DFT results

crystal & symmetry & case & theory & remark & result & experiment \\
\hline
Ba2Lu2O5 & P4/mmm & positive charge carriers (holes) & HSE06 + spin-orbit coupling & - & maximum S²σ/τ at room temperature 21 ×10¹⁰ W/(m K² s); maximum S²σ/τ at 600 K 57 ×10¹⁰ W/(m K² s); maximum S²σ/τ at 900 K 74 ×10¹⁰ W/(m K² s) & - \\
Cd3ZnO4 & Pmn2_1 & O-site Cl, 4b site (0.23, 0.68, 0.6), under growth conditions most favorable to the defect & r2SCAN with HSE06 band edges & further charges may be stable; Its formation energy is below zero at every Fermi level, so either the crystal takes up this defect in bulk, or a competing phase that would limit it isn't listed & defect formation energy of the +1 charge state for EF at the valence band edge -1.72 eV; defect formation energy of the 0 charge state for EF at the valence band edge -0.43 eV & - \\
BaIn2Se4 & Fddd & In on Se's site, site 32h at 0.02 0.09 0.75 & r2SCAN+rVV10 with HSE06 band edges & further charges may be stable & (3+/2+) triple donor level above the valence band 0.39 eV & - \\
MgCrV(PO4)2F2 & P1 & - & r2SCAN + spin-orbit coupling & - & orbital moment per Cr atom for M ∥ [1 0.14 −0.02] -0.026 μ_B; orbital moment per V atom for M ∥ [1 0.14 −0.02] -0.039 μ_B; orbital moment per Cr atom for M ∥ [0.18 1 0.35] -0.026 μ_B; orbital moment per V atom for M ∥ [0.18 1 0.35] -0.036 μ_B & - \\
Zn4B6O12S & I-43m & 300 K & r2SCAN & - & percentage of the inverse lifetime of heat-carrying phonons due to four-phonon collisions 4; percentage contribution of tunneling to thermal conductivity 2 & - \\
Sr2RuH6 & Fm-3m & at 300 K & r2SCAN & - & phononic part of the thermal conductivity 12 W/mK; isotopically pure lattice thermal conductivity 13 W/mK; lattice thermal conductivity at a grain size of 100 nm 8.1 W/mK; phonon thermal diffusivity 7.4 mm²/s & - \\
Tl3IrF7 & Cm & - & r2SCAN+rVV10 & - & Ir-site Vzz -44.2 ×10²¹ V/m²; Ir quadrupolar asymmetry parameter ηQ 0.03; abs(CQ) for Ir 872 MHz; highest NQR transition frequency for Ir 436 MHz & - \\
ZrCo2Ge2 & I4/mmm & - & r2SCAN + spin-orbit coupling & - & MCA constant 0.019 MJ/m³; E_MCA 0.0044 meV per magnetic atom & - \\
cubic Ca2Nb2O7(110)/cubic PbS(110) heterostructure & - & - & r2SCAN+rVV10 with HSE06 band edges & this method missed its lab check & CBO (film − the substrate) 0.17 eV & - \\
Au4Al & I4/m & 197Au Mössbauer spectrum & r2SCAN & - & electric quadrupole splitting at the gold nucleus 0.34 mm/s; Au-site Vzz 2.80 ×10²¹ V/m²; Au quadrupolar asymmetry parameter ηQ 0.93 & - \\
SnIrO4 & Cmmm & - & r2SCAN & - & TN 85 K; maximum spin wave speed c_max 18 km/s & - \\
ZrV2 & P6_3/mmc & - & r2SCAN + spin-orbit coupling & - & Zr orbital magnetic moment (spin quantization axis along c) 0.003 μ_B; Zr orbital moment for magnetization along the a axis 0.002 μ_B & - \\
rock salt LiI & - & - & HSE06+D3 & - & Γ-point TO mode frequency 174 1/cm & zone-centre TO phonon 144 cm⁻¹ (NaCl structure) \\
Hf2Cu3Au & P4mm & - & r2SCAN & - & Au-site Vzz -3.89 ×10²¹ V/m²; Au quadrupolar asymmetry parameter ηQ 0.00; abs(CQ) for Au 51.4 MHz; highest NQR transition frequency for Au 25.7 MHz & - \\
CaRuIrSi2 & I-4m2 & - & r2SCAN & - & Ru-site Vzz 4.58 ×10²¹ V/m² & - \\
MoTe2 & P2_1/m & positive charge carriers (holes) & r2SCAN + spin-orbit coupling & The undoped crystal's own electrons and holes change the coefficient by 10 μV/K or more up to 10²⁰ per cm³ at 300 K, up to 10²¹ at 600 K and up to 10²¹ at 900 K, and the second set's often at heavier doping and lower temperature too. Those values, of which some even have their sign reversed, hang on the overlap, and on giving electrons and holes the same relaxation time. r2SCAN can close a real gap & S at carrier concentration 1e+18 cm⁻³ and T = 900 K -3 μV K⁻¹; S at carrier concentration 1e+19 cm⁻³ and T = 900 K -2 μV K⁻¹; S at carrier concentration 1e+20 cm⁻³ and T = 900 K 7 μV K⁻¹ & - \\
Zr3MnNi8 & R3m & - & r2SCAN + spin-orbit coupling & - & Mn orbital magnetic moment (spin quantization axis along c) 0.009 μ_B; Mn orbital moment for magnetization along the a axis 0.014 μ_B & - \\
La3Ag2Sn & Cmmm & - & r2SCAN & - & Curie temperature 54 K & - \\
BaLa2O4 & Fd-3m & Ba on La's site & r2SCAN with HSE06 band edges & further charges may be stable & (0/−) acceptor level above the valence band 0.82 eV; (0/−) acceptor level below the conduction band 4.01 eV & - \\
La6GeN4 & Cmcm & - & r2SCAN & - & V/N 21.7 Å^3/atom & - \\
CaAu2F12 & P-4m2 & - & r2SCAN+rVV10 & - & Au-site Vzz -13.1 ×10²¹ V/m²; Au quadrupolar asymmetry parameter ηQ 0.06 & - \\
Ti2Nb3Cu2 & C2/m & - & r2SCAN & - & Weiss temperature 204 K & - \\
B-Nb2O5 & C2/c & Si on Nb's site, in the growth that favours it most & r2SCAN with HSE06 band edges & - & defect formation energy of the +3 charge state for EF at the valence band edge -1.96 eV; defect formation energy of the +2 charge state for EF at the valence band edge 0.56 eV; defect formation energy of the +1 charge state for EF at the valence band edge 2.01 eV; defect formation energy of the 0 charge state for EF at the valence band edge 3.31 eV; defect formation energy of the -1 charge state for EF at the valence band edge 4.54 eV & - \\
Li4TaNb3O12 & R3 & Nb-site Ti, under growth conditions most conducive to the defect, on the 3a site at (0, 0, 0.86) & r2SCAN with HSE06 band edges & - & defect formation energy of the +3 charge state for EF at the valence band edge -1.93 eV; defect formation energy of the +2 charge state for EF at the valence band edge -0.86 eV; defect formation energy of the 0 charge state for EF at the valence band edge 1.99 eV; defect formation energy of the -1 charge state for EF at the valence band edge 3.02 eV & - \\
AgGaSeS & Cc & - & r2SCAN & - & single-axis rms displacement u_rms (Ag, 298 K) 0.173 Å; single-axis rms displacement u_rms (Ga, 298 K) 0.108 Å; single-axis rms displacement u_rms (Se, 298 K) 0.117 Å; single-axis rms displacement u_rms (S, 298 K) 0.115 Å & - \\
tetragonal MgGeAs2(001)/tetragonal AlInAs2(001) [zincblende (100)] & - & - & r2SCAN+rVV10 & - & interfacial dipole step Δ_dip -0.35 eV & - \\
Sc4MnZn3 & P4/mmm & - & r2SCAN + spin-orbit coupling & - & Mn orbital magnetic moment (spin quantization axis along c) 0.013 μ_B; Mn orbital moment for magnetization along the a axis 0.013 μ_B & - \\
6H-perovskite NaBa3Ir2O9 & - & Mössbauer hyperfine parameters of 193Ir & r2SCAN & - & Ir isomer shift relative to Ir metal 0.62 mm/s; electric quadrupole splitting at the iridium nucleus -2.28 mm/s; Ir-site Vzz -14.8 ×10²¹ V/m²; Ir quadrupolar asymmetry parameter ηQ 0.00 & - \\
Pnma SrSnO3(010) on Fd-3m C(100) & - & - & r2SCAN+rVV10 with HSE06 band edges & - & VBO (film − the substrate) -1.46 eV; CBO (film − the substrate) -3.19 eV & - \\
ZrPt2Ag & P4/mmm & - & r2SCAN & - & Pt-site Vzz -16.7 ×10²¹ V/m²; Pt quadrupolar asymmetry parameter ηQ 0.00 & - \\
IrVSe4 & Cm & - & r2SCAN+rVV10 & - & Ir-site Vzz 9.77 ×10²¹ V/m²; Ir quadrupolar asymmetry parameter ηQ 0.32; abs(CQ) for Ir 193 MHz; highest NQR transition frequency for Ir 98.0 MHz & - \\
KHgI3 & Pna2_1 & - & r2SCAN+rVV10 & - & Hg-site Vzz 39.9 ×10²¹ V/m²; Hg quadrupolar asymmetry parameter ηQ 0.08 & - \\